DFT results

Q: What does LDA give for the (0001) surface of Mg3Sn (P63/mmc) (5.2 Å film) (remark: doubtful)?
A: The average DOS within approximately ±0.2 eV of the Fermi level is 0.556 states/eV per atom.

Task: estimate the PBE result for the fcc Ti (001) surface (film 8.2 angstroms in thickness).
Answer: average DOS within approximately ±0.2 eV of the Fermi level 1.679 states/eV per atom

Q: What does revPBE give for Ge4 La1 Sr1 (P6/mmm)?
A: The average DOS within approximately ±0.2 eV of the Fermi level is 0.476 states/eV per atom.

Q: What does PBE give for CaF2-type CoSi2?
A: The average DOS within approximately ±0.2 eV of the Fermi level is 0.351 states/eV per atom and the mean Fermi speed is 7.341 10⁵ m/s.

Q: What does PW91 give for the Ge1 Ni1 Pd1 Si1 (100) surface (Pmn2_1) (film 5.2 angstroms in thickness)?
A: The average DOS within approximately ±0.2 eV of the Fermi level is 0.422 states/eV per atom.

Q: What does PBE+D4 give for the (100) surface of CaN2 (I4/mmm) (5.3 Å film)?
A: The average DOS within approximately ±0.2 eV of the Fermi level is 0.617 states/eV per atom.

Task: estimate the r2SCAN result for the As1 Ni1 Rh1 (100) surface (P4/nmm) (film 5.3 angstroms in thickness) (remark: doubtful).
Answer: average DOS within approximately ±0.2 eV of the Fermi level 0.595 states/eV per atom

Q: What does LDA give for the Hf1 N2 V1 (11-20) surface (P-6m2) (film 7.1 angstroms in thickness)?
A: The average DOS within approximately ±0.2 eV of the Fermi level is 0.611 states/eV per atom.

Q: What does r2SCAN give for Nb (Im-3m)?
A: The average DOS within approximately ±0.2 eV of the Fermi level is 1.399 states/eV per atom and the mean Fermi speed is 6.060 10⁵ m/s.

Task: estimate the PBE result for a nanosheet of Fe1 Se1 (P4/nmm) (1-layer slab) (remark: doubtful).
Answer: average DOS within approximately ±0.2 eV of the Fermi level 0.729 states/eV per atom

Task: estimate the r2SCAN+D3(BJ)-ATM result for the Ag1 Al2 Ti1 (110) surface (P4/mmm) (film 10.2 angstroms in thickness).
Answer: average DOS within approximately ±0.2 eV of the Fermi level 0.601 states/eV per atom

Task: estimate the LDA result for the rock-salt HfN (001) surface (Fm-3m) (film 11.3 angstroms in thickness).
Answer: average DOS within approximately ±0.2 eV of the Fermi level 0.314 states/eV per atom

Q: What does PBEsol give for the Co1 Cu1 (11-20) surface (P-6m2) (film 8.6 angstroms in thickness)?
A: The average DOS within approximately ±0.2 eV of the Fermi level is 1.076 states/eV per atom, the DOS spin polarization near EF is -66.51 % and the highest spin moment of any atom is 1.800 μB.

Q: What does PBEsol give for Hf1 Ru2 Sc1 (P4/mmm)?
A: The average DOS within approximately ±0.2 eV of the Fermi level is 0.468 states/eV per atom and the mean Fermi speed is 5.967 10⁵ m/s.

Q: What does PBE give for the beta-Sn (110) surface (I4_1/amd) (film 10.3 angstroms in thickness)?
A: The average DOS within approximately ±0.2 eV of the Fermi level is 0.531 states/eV per atom.

Task: estimate the LDA result for a sheet of Hf2SSe2Te (Pm) (1 layer) (remark: doubtful).
Answer: average DOS within approximately ±0.2 eV of the Fermi level 0.104 states/eV per atom

Task: estimate the PBE result for As2 Nb1 (I4/mmm).
Answer: average DOS within approximately ±0.2 eV of the Fermi level 0.466 states/eV per atom and mean Fermi speed 8.089 10⁵ m/s

Q: What does revPBE give for As1 Cu2 (P4/nmm)?
A: The average DOS within approximately ±0.2 eV of the Fermi level is 0.355 states/eV per atom.

Q: What does LDA give for TiGeSi (Fdd2)?
A: The average DOS within approximately ±0.2 eV of the Fermi level is 0.352 states/eV per atom.

Q: What does LDA give for the Co2 Ni1 Si6 (100) surface (I4/mmm) (film 7.6 angstroms in thickness)?
A: The average DOS within approximately ±0.2 eV of the Fermi level is 0.530 states/eV per atom.

Task: estimate the LDA result for the (001) surface of GdSb (Fm-3m) (15.3 Å film) (remark: doubtful).
Answer: average DOS within approximately ±0.2 eV of the Fermi level 0.175 states/eV per atom and DOS spin polarization near EF -6.25 %

Task: estimate the PBEsol result for the In1 Se4 Ta4 Te4 (001) surface (F-43m) (film 5.5 angstroms in thickness).
Answer: average DOS within approximately ±0.2 eV of the Fermi level 0.776 states/eV per atom

Q: What does PBEsol give for the Al2 Co1 Ru1 (110) surface (Fm-3m) (film 8.2 angstroms in thickness)?
A: The average DOS within approximately ±0.2 eV of the Fermi level is 0.890 states/eV per atom.

Q: What does PBE+rVV10L give for a (001) surface slab of Al2 Cu2 Pt1 (~13 Å slab cut parallel to {110} of the tetragonal parent structure, with Ag occupying the outermost Cu sites)?
A: The average DOS within approximately ±0.2 eV of the Fermi level is 0.319 states/eV per atom.

Task: estimate the r2SCAN result for the Ni1 Pt1 Si2 (100) surface (Pmn2_1) (film 10.6 angstroms in thickness).
Answer: average DOS within approximately ±0.2 eV of the Fermi level 0.339 states/eV per atom

Task: estimate the LDA result for the K (001) surface (Im-3m) (film 7.8 angstroms in thickness) (remark: doubtful: the k-mesh, or the interpolation on it, may be too coarse).
Answer: average DOS within approximately ±0.2 eV of the Fermi level 0.948 states/eV per atom

Q: What does revPBE give for the Co1 Ni1 Pd1 (11-20) surface (P3m1) (film 5.2 angstroms in thickness)?
A: The average DOS within approximately ±0.2 eV of the Fermi level is 1.163 states/eV per atom, the DOS spin polarization near EF is -78.27 % and the highest spin moment of any atom is 2.005 μB.

Q: What does BLYP give for the (100) surface of VWN2 (Imm2) (8.4 Å film)?
A: The average DOS within approximately ±0.2 eV of the Fermi level is 0.434 states/eV per atom.

Task: estimate the LDA result for Ni1 Se1 (P4/nmm).
Answer: average DOS within approximately ±0.2 eV of the Fermi level 1.073 states/eV per atom and mean Fermi speed 3.125 10⁵ m/s

Task: estimate the LDA result for a (10-10) surface slab of Co1 Re3 (approximately 9 Å thick).
Answer: average DOS within approximately ±0.2 eV of the Fermi level 0.893 states/eV per atom

Task: estimate the PBE result for the (11-20) surface of AlCu (P-6m2) (13.8 Å film).
Answer: average DOS within approximately ±0.2 eV of the Fermi level 0.249 states/eV per atom

Q: What does PBE give for the (001) surface of MoGeSi (Cmcm) (11.6 Å film)?
A: The average DOS within approximately ±0.2 eV of the Fermi level is 0.595 states/eV per atom.